Crystal	Symmetry	System	Method	Result
AgIn2PS2	I-4m2	-	GGA-PBEsol	bulk modulus 64 GPa
TiNbSiC	P-6m2	-	GGA-PBEsol	volume 13.1 Å³/atom
Rh2Ru4TaTi	P4/mmm	-	WC	density of states within about 0.2 eV of the Fermi level 1.069 states/eV per atom
LaYO3	P3m1	-0.75% biaxial strain in the (0001) plane	BLYP	calculated smallest direct gap 4.519 eV
Cr3Si-type AlMo3	-	-	LAK	density of states within about 0.4 eV of the Fermi level 0.436 states/eV per atom
Nb3MoS8	R3m	-	HSE06+D3(BJ)	bulk modulus 67 GPa
CsBiSeTe	R3m	-	r2SCAN+D3(BJ)	volume 36.9 Å³/atom
CuPPtSe2	Cmc21	at the lattice parameters of PtCuPS2	r²SCAN	mean distance to the nearest neighbour 2.260 Å; mean distance from the Se site to its 4 nearest neighbours 2.339 Å